FeSBr [Pca2_1, no. 29] was studied in r2SCAN+rVV10, where its largest local moment equals 3.50 μ_B, its magnetisation μ_0M equals 0.00 T and its ferromagnetic stabilization energy relative to the lowest competing magnetic order equals -362 meV per magnetic atom.

ReMnNdO6 [Pc, no. 7] was studied in r2SCAN+U (remark: 4f moments left out), where its total magnetic moment per atom equals 0.0 μ_B/atom.